r²SCAN+rVV10 predicts that a single Hf adatom on bare CoSi2(111), ending in a Si-Co-Si trilayer has an adatom–Si bond length (shortest) at the most stable site of 2.56 Å, a vertical adatom height in the most favourable adsorption site, referenced to the clean surface's outermost atom of 1.06 Å, a Bader charge at the most stable site of 1.46 e and an absolute Hirshfeld spin moment of the adatom at its most stable site of 0.00 Bohr magnetons.

r²SCAN+rVV10 predicts that a single V adatom on bare NiSi(010), in the setting Pnma, whose b is the shortest axis (remark: the adatom is metastable, as it's lower once it enters or rearranges the surface; probably depends on the cell's size; functionals disagree on its spin; the thin slab distorts; the surface is metastable, as it has a lower form) has an adatom–Si bond length (shortest) at the most stable site of 2.43 Å, a vertical adatom height in the most favourable adsorption site, referenced to the clean surface's outermost atom of 0.78 Å, a Bader charge at the most stable site of 0.94 e and an absolute Hirshfeld spin moment of the adatom at its most stable site of 2.23 Bohr magnetons.